1. AlGaP2O8 (space group C2), 1 + 1 superlattice: GGA-PBE average electron effective mass 0.58 m0